First-principles data

Li2ZrF6 [P-31m], (10-11) surface, 12.6 Å film | SOGGA | IP: 9.65 eV
monoclinic La$_2$Cl$_5$At [Pm, #6], $\mathrm{V_{Cl}}^{0}$ defect (site 5 of 5), calculated in a cell of 32 atoms | r2SCAN+D3(BJ)-ATM | M$_{tot}$ per cell: 1 μB | largest atomic spin magnetic moment: 0.167 μB
Ga4AlSb5 [Cm], neutral Sb vacancy (site 4 of 5), 30-atom cell, from the pure elements | PBEsol (remark: doubtful) | defect formation energy: 2.60 eV
tetragonal Ti$_2$CuSn [P4/mmm, #123], $\mathrm{Au_{Cu}}$ defect, substitution level 1/8 | r2SCAN+SOC | average DOS within approximately ±0.4 eV of the Fermi level: 0.955 states/eV per atom
monoclinic NbSnS$_3$Se [Pm, #6] | rev-vdW-DF2 | computed bandgap: 0.00 eV
tetragonal AuCu [I4$_1$/amd, #141], (0 0 1) slab, thickness t = 12.0 Å | vdW-DF3-opt2 (remark: doubtful) | average DOS within approximately ±0.2 eV of the Fermi level: 0.361 states/eV per atom
monoclinic LaBi$_2$Sc$_3$O$_9$ [Cm, #8] | LDA | harmonic mean of the directional hole effective masses: 1.254 mₑ
hexagonal tungsten silicide [P6$_2$22, #180], $\mathrm{Cu_{W}}$ defect, substitution level 1/9 | HSE06 | computed energy of the lowest unoccupied state relative to the highest occupied state: 0.000 eV
LaY$_4$Au$_5$, slab cut parallel to the (110) plane, thickness of about 10 Å, with substitution of the outermost Au by Ag | MS0 (remark: doubtful) | average DOS within approximately ±0.2 eV of the Fermi level: 0.873 states/eV per atom
tetragonal Ti$_5$Nb$_2$Au [I4/mmm, #139], $\mathrm{W_{Ti}}$ defect (next to 8 Ti), substitution level 1/20 | rev-vdW-DF2 | average DOS within approximately ±0.4 eV of the Fermi level: 1.426 states/eV per atom
triclinic Cd$_5$HgS$_4$Te$_2$ [P1, #1], $\mathrm{Se_{S}}$ defect (site 3 of 4), substitution level 1/16 | SCAN+rVV10 (remark: doubtful: it includes the strain energy of another functional's geometry) | substitution energy: 0.19 eV
monoclinic VPtS$_4$ [C2/m, #12], $\mathrm{v_{S}}^{0}$ defect (next to 2 Pt and 1 V), calculated in a cell of 36 atoms | r2SCAN | average DOS within approximately ±0.4 eV of the Fermi level: 0.292 states/eV per atom | spin polarization around the Fermi energy: 55.91 % | M$_{tot}$ per cell: 6.53 μB | largest atomic spin magnetic moment: 1.358 μB
MgAgZn2 [I-4m2], (100) surface, 8.2 Å film | PBEsol | electron work function: 4.07 eV
cubic Ir$_2$ZnAl [Fm$\bar{3}$m, #225], (1 1 0) slab, thickness t = 12.7 Å | PBEsol | electron work function: 5.13 eV
trigonal Ba$_3$SrTaNbO$_9$ [P3m1, #156] | r2SCAN (remark: doubtful: two programs disagree under PBEsol) | average electron effective mass: 0.94 mₑ
monoclinic Ag$_2$In$_2$SSe$_3$ [C2, #5] | PET-OMat-S (machine-learned potential) | incompressibility: 45 GPa